DFT results

When Pb<sub>2</sub>CdSnTe<sub>4</sub> (Cccm) (-0.8% axial strain in the [100] direction) is calculated with PET-OMat-S (machine-learned potential), the energy relative to the unstrained cell is 0.261 meV/atom and the uniaxial stress, positive in tension is -0.326 GPa.
When KTi₂NbO₆ (C2/m, no. 12) is calculated with r²SCAN, the mean electron mass is 1.29 electron masses.
When XeC<sub>2</sub>O<sub>4</sub>F<sub>2</sub> (C2/m) is calculated with LDA (remark: doubtful), the hole mass (harmonic mean over directions) is 4.937 m_e.
We ran SevenNet-l3i5 (machine-learned potential) on Bi<sub>2</sub>Si<sub>3</sub>O<sub>9</sub> (P6<sub>3</sub>/m) (-1.5% biaxial strain parallel to (10-10)) and found that its volume is 14 Å³ per atom.